First-principles data

| Crystal | Symmetry | Case | Method | Result |
|---|---|---|---|---|
| cubic KCuF₃ | - | Fe_Cu, substitution level 1/7 | DFT-r2SCAN | a-axis lattice constant 4.049 Å; average nearest-neighbor distance at the 6-coordinate dopant site 1.927 Å; volume change per atom 3.772 % |
| V₆IrNi | Pm3̄ | Au_Ir, substitution level 1/4 | DFT-r2SCAN | a-axis lattice constant 4.712 Å; average nearest-neighbor distance at the 12-coordinate dopant site 2.680 Å; volume change per atom 0.738 % |
| Ba₄CoTaO₈ | Cmmm | - | DFT-r2SCAN | a-axis lattice constant 5.826 Å; lattice parameter b 13.11 Å; unit cell dimension c 5.812 Å |
| CaNb₆Sn₆ | P6/mmm | Al_Sn (site 2 of 3), substitution level 1/18 | DFT-r2SCAN | a-axis lattice constant 5.781 Å; unit cell dimension c 9.702 Å; average nearest-neighbor distance at the 6-coordinate dopant site 2.917 Å; volume change per atom -0.455 % |